Calculated properties

* Rb4KH5 [R-3m], -2% biaxial strain in the (0001) plane: BEEF-vdW strain energy 2.039 meV atom⁻¹, average in-plane normal stress (+ tensile, − compressive) -0.541 GPa